Computed values

At the r²SCAN level, tetragonal Al7Ba2Sn in P-4m2 shows a mean density of states in a window of roughly ±0.2 eV centred on EF of 0.231 states/eV per atom.
According to r²SCAN, cubic MgNZr3 in Pm-3m (at the lattice parameters of MgTi3N) has a mean density of states in a window of roughly ±0.2 eV centred on EF of 0.323 states/eV per atom, an orientationally averaged unscreened plasma frequency of 4.436 eV and an orientationally averaged ρλ figure of merit of 15.03 10⁻¹⁶ Ω m².
At the rev-vdW-DF2 level, hexagonal B6MoV2 in P6/mmm shows a mean density of states in a window of roughly ±0.2 eV centred on EF of 0.413 states/eV per atom.
At the r²SCAN level, tetragonal GeSc2 in P4/nmm (at the lattice parameters of Ti2Ge) shows a mean density of states in a window of roughly ±0.2 eV centred on EF of 0.536 states/eV per atom, an orientationally averaged unscreened plasma frequency of 2.729 eV, an unscreened plasma energy in the basal plane of 2.869 eV, a c-axis Drude plasma frequency of 2.422 eV, an orientationally averaged ρλ figure of merit of 21.14 10⁻¹⁶ Ω m² and an ab-plane ρ × λ of 19.48 10⁻¹⁶ Ω m².
At the LDA (VWN) level, SrMgZnIn2 in I-4m2 shows a mean density of states in a window of roughly ±0.2 eV centred on EF of 0.458 states/eV per atom.
According to r²SCAN, MoNbAl2 in P4/mmm has a mean density of states in a window of roughly ±0.2 eV centred on EF of 0.608 states/eV per atom and an average band velocity magnitude at EF of 5.787 10⁵ m/s.
According to HSE, HfPdGe2 in P4/mmm has a mean density of states in a window of roughly ±0.2 eV centred on EF of 0.439 states/eV per atom, an average band velocity magnitude at EF of 6.239 10⁵ m/s, an elastic modulus C11 of 147.4 GPa, an elastic modulus C12 of 149.3 GPa, an elastic modulus C13 of 107.6 GPa and an elastic modulus C33 of 194.8 GPa.
According to LAK, trigonal ordered Ba0.5Ca0.5ZnAl in P-3m1 has a mean density of states in a window of roughly ±0.2 eV centred on EF of 0.400 states/eV per atom.
At the DFT-LDA level, tetragonal ScW in P4/nmm (at the lattice parameters of TiW) shows a mean density of states in a window of roughly ±0.2 eV centred on EF of 0.821 states/eV per atom and an average band velocity magnitude at EF of 3.986 10⁵ m/s.
At the DFT-LDA level, trigonal C2Mo3N2Ti in P-3m1 shows a mean density of states in a window of roughly ±0.2 eV centred on EF of 0.429 states/eV per atom.
According to GGA-PBEsol, Sr2CaAg in P4mm has a mean density of states in a window of roughly ±0.2 eV centred on EF of 0.960 states/eV per atom, an orientationally averaged unscreened plasma frequency of 3.317 eV, an unscreened plasma energy in the basal plane of 3.163 eV, a c-axis Drude plasma frequency of 3.606 eV, an orientationally averaged ρλ figure of merit of 22.15 10⁻¹⁶ Ω m² and an ab-plane ρ × λ of 23.46 10⁻¹⁶ Ω m².
According to HSE03+SOC, MoNi2Al3 in P4/mmm has a mean density of states in a window of roughly ±0.2 eV centred on EF of 0.295 states/eV per atom.
At the HSE level, TaNbAsP in Pmm2 (-2% biaxial strain in the (001) plane) shows a mean density of states in a window of roughly ±0.2 eV centred on EF of 0.100 states/eV per atom, an E(ε) − E(0) of 16.39 meV per atom and a mean biaxial stress (tension positive) of -7.926 GPa.
At the HSE level, VRuIrGa in F-43m (at 4.5 GPa) shows a mean density of states in a window of roughly ±0.2 eV centred on EF of 0.501 states/eV per atom, a spin polarization around the Fermi energy of 96.25 % and a max. atomic spin moment ms of 1.184 μB.
According to GAM, Hf4AuZn in Cmmm has a mean density of states in a window of roughly ±0.2 eV centred on EF of 0.563 states/eV per atom.
According to HSE, trigonal ordered Ba0.5Ca0.5AuAg in P-3m1 has a mean density of states in a window of roughly ±0.2 eV centred on EF of 0.244 states/eV per atom.
According to rSCAN, TiRh3 in Pm-3m (-1.5% uniaxial strain along [001]) has a mean density of states in a window of roughly ±0.2 eV centred on EF of 0.868 states/eV per atom, an average band velocity magnitude at EF of 4.262 10⁵ m/s, an E(ε) − E(0) of 2.554 meV per atom and a uniaxial stress (tension positive) of -3.962 GPa.
According to TM, tetragonal AgInSn2 in P4/mmm (+2.25% [100]/[001] shear strain) has a mean density of states in a window of roughly ±0.2 eV centred on EF of 0.392 states/eV per atom, an average band velocity magnitude at EF of 9.607 10⁵ m/s, an E(ε) − E(0) of -0.409 meV per atom and a shear stress of 0.178 GPa.
At the optB88-vdW level, NiAs-type IrSn in P63/mmc (+1.5% biaxial strain in the (11-20) plane, other dimensions held) shows a mean density of states in a window of roughly ±0.2 eV centred on EF of 0.404 states/eV per atom, an average band velocity magnitude at EF of 7.508 10⁵ m/s, an E(ε) − E(0) of 9.425 meV per atom and a mean biaxial stress (tension positive) of 4.925 GPa.
According to HSE12s+SOC, rhombohedral CCu2Ti2 in R-3m has a mean density of states in a window of roughly ±0.2 eV centred on EF of 0.425 states/eV per atom.
At the WC level, hexagonal Al2GaGeLa2 in P-6m2 (+1% isotropic strain within the (0001) plane) shows a mean density of states in a window of roughly ±0.2 eV centred on EF of 0.454 states/eV per atom, an E(ε) − E(0) of 2.427 meV per atom and a mean biaxial stress (tension positive) of 1.647 GPa.
According to GGA-PBEsol, trigonal In3Pd2Rh in P-3m1 has a mean density of states in a window of roughly ±0.2 eV centred on EF of 0.476 states/eV per atom, an isotropic shear modulus μ (Hill approximation) of 30.35 GPa, a Young's modulus (Voigt–Reuss–Hill average) of 85.33 GPa, an elastic modulus C11 of 220.8 GPa, an elastic modulus C12 of 121.7 GPa and an elastic modulus C13 of 106.8 GPa.
According to GGA-PBEsol, MoZn6 in Fm-3m has a mean density of states in a window of roughly ±0.2 eV centred on EF of 0.727 states/eV per atom.
At the r2SCAN+SOC level, VNi3Se4 in P-43m shows a mean density of states in a window of roughly ±0.2 eV centred on EF of 1.172 states/eV per atom.
According to GGA-PBEsol, YCuMnGe2 in I-4m2 (-0.75% uniaxial strain along [110]) has a mean density of states in a window of roughly ±0.2 eV centred on EF of 0.529 states/eV per atom, a spin polarization around the Fermi energy of -25.32 %, a max. atomic spin moment ms of 2.873 μB, an E(ε) − E(0) of 0.404 meV per atom and a uniaxial stress (tension positive) of -1.027 GPa.
At the WC level, hexagonal Cu5Pd in P-62m (at the lattice parameters of PdZn5) shows a mean density of states in a window of roughly ±0.2 eV centred on EF of 0.384 states/eV per atom.
At the optB88-vdW level, orthorhombic AgIrRu2 in Pmmm shows a mean density of states in a window of roughly ±0.2 eV centred on EF of 1.209 states/eV per atom and an average band velocity magnitude at EF of 3.273 10⁵ m/s.
At the GGA-PBEsol level, Sr2Ru4Ge2AsP in Amm2 (-2% biaxial strain in the (100) plane) shows a mean density of states in a window of roughly ±0.2 eV centred on EF of 0.445 states/eV per atom, an E(ε) − E(0) of 10.15 meV per atom and a mean biaxial stress (tension positive) of -4.688 GPa.
At the DFT-LDA level, LuZrF6 in Fm-3m shows a mean density of states in a window of roughly ±0.2 eV centred on EF of 0.787 states/eV per atom.
At the DFT-LDA level, monoclinic Ga2SnTe4 in C2/m shows a mean density of states in a window of roughly ±0.2 eV centred on EF of 0.314 states/eV per atom.
According to HSE, tetragonal NiSiZr in I4/mmm has a mean density of states in a window of roughly ±0.2 eV centred on EF of 0.490 states/eV per atom.
According to HSE, monoclinic C2Si3 in Cm (-1.6% isotropic strain within the (001) plane) has a mean density of states in a window of roughly ±0.2 eV centred on EF of 0.115 states/eV per atom, an E(ε) − E(0) of 5.966 meV per atom and a mean biaxial stress (tension positive) of -5.285 GPa.